{"compound": "WV₈Ta₃", "space_group": "R3m", "method": "PET-OMat-S (machine-learned potential)", "mean atomic volume [A^3/atom]": 14.9}